{"compound": "monoclinic CrMo8W2", "space_group": "C2/m, no. 12", "system": "(100)-oriented surface, 7.6 Å thick film", "method": "BEEF-vdW", "density of states within about 0.2 eV of the Fermi level [states/eV per atom]": 1.000}
{"compound": "V2O3", "space_group": "C2/m", "system": "(100) surface, 5.0 Å film", "measured": "bulk V2O3 (phase not stated): band gap = 0.6 eV (approximate, insulating phase below about 150 K)", "method": "HSEsol", "calculated band gap [eV]": 0.00}
{"compound": "Ru3Co6Cu5", "space_group": "P3m1", "system": "Rh substituting for Co (site 5 of 6), 5.56% Rh", "method": "DFT (PBEsol)", "remark": "doubtful", "lattice constant a [Å]": 2.562, "lattice constant c [Å]": 28.57, "mean distance from the doped site to its 12 nearest neighbours [Å]": 2.522, "change in volume per atom [%]": 0.757}
{"compound": "tetragonal NbRu6Ta2Ti3", "space_group": "P4mm, no. 99", "system": "neutral titanium vacancy defect (site 1 of 3), supercell size: 24 atoms, reference: pure elements", "method": "r2SCAN meta-GGA", "formation energy [eV]": 2.18}